Calculated properties

When InGa2Al2Sb5 (11-20) [R3m] (6.6 Å thick) is calculated with PBE+D3(BJ) (remark: doubtful: it includes the strain energy of another functional's geometry), the surface energy σ is 0.67 J/m^2.